1. HCOOH* → HCOO* + H* on Ru(0001) with 3.1 nm⁻² of preadsorbed N,N'-dimethylacetamidinate, 1.59 nm² cell, Me-amd: N,N'-dimethylacetamidinate: rev-vdW-DF2 TS O···H distance (bond cleavage) 1.22 Å, TS imaginary mode frequency with a frozen slab (absolute value) 912 cm-1, transition-state net Bader charge of the adsorbate -0.36 e, zero-point energy correction to the forward activation energy -0.15 eV